{"compound": "NiCu3", "space_group": "I4/mmm", "method": "DFT (r2SCAN)", "elastic constant C11 [GPa]": 227, "elastic constant C12 [GPa]": 147, "elastic constant C13 [GPa]": 164, "elastic constant C33 [GPa]": 216, "elastic constant C44 [GPa]": 108, "elastic constant C66 [GPa]": 91.5}
{"compound": "Sr2NiSn3", "space_group": "Fmmm", "method": "DFT (r2SCAN)", "mean ε2 over 800–2500 nm (interband only, no Drude term)": 18}
{"compound": "rhombohedral Zr4PrLa3O14", "space_group": "R-3m", "method": "DFT (r2SCAN)", "electron effective mass in the ab plane [m_0]": 1.1, "electron effective mass along c [m_0]": 1.3}
{"compound": "monoclinic C4HN5", "space_group": "P21/c", "method": "hybrid DFT (HSE06)", "calculated smallest direct band-gap energy E_g,dir [eV]": 5.10, "calculated E_g (with SOC) [eV]": 5.10}